Simulation summary

PBEsol gives a neutral iridium self-interstitial (Ir_i) in IrNiSr3O6 (R-3c) (supercell size: 44 atoms) (remark: doubtful: the moment doesn't fit the electron count, so bands are partly filled on this k-mesh) a density of states N(E) averaged over approximately E_F ± 0.4 eV of 0.536 states/eV per atom, an electron spin polarization in an energy window around E_F of -25.20 %, a total spin magnetic moment of the cell of 9.536 μB and a largest local spin magnetic moment μ_spin of 1.459 μB.